Calculated properties

diamond cubic Si, Au-In pair (Au_{Si}–In_{Si}), charge -1, spin 1/2, about Cs symmetry, nucleus: Si with 4 Si at 2.36 Å, 3.82 Å from the atom with the most spin, mean of 2 alike
functional: DFT-HSE06
remark: the isotropic part lacks core polarization
isotropic HFCC of ²⁹Si: -23.0 MHz
²⁹Si anisotropic hyperfine parameter b (with A∥ = a + 2b): -3.91 MHz